{"formula": "amorphous SiO2 with 2.1 OSiMe3 and 2.1 OH per nm²", "case": "recoil ejection of H from the surface, kick along the outward normal to the H atom, which has 1 H-O bond to the surface and lies 3.80 Å below the highest atom, 1.45 nm² cell at 0 K, one trajectory after a recoil of 8.55 eV", "xc": "r²SCAN molecular dynamics", "remark": "a learned potential made the glass", "rise of the H (at 1.36 fs) [Å]": 0.54, "rise of the H (at 2.89 fs) [Å]": 1.06, "rise of the H (at 4.75 fs) [Å]": 1.57, "rise of the H (at 6.94 fs) [Å]": 2.05, "rise of the H (at 9.31 fs) [Å]": 2.52, "rise of the H (at 12.18 fs) [Å]": 3.04}